Calculated properties

Calculations on silver-doped CdTe with a dopant concentration of 10^17.4 cm⁻³, grown at 300 °C and anion share 0.8 with HSE (33% exact exchange) defect energies in mass action yield a log₁₀ of the free-hole density nh in cm⁻³ of 16.60, a log₁₀ solid solubility (cm⁻³) of 18.50 and a dopant chemical potential relative to saturation of -0.108 eV.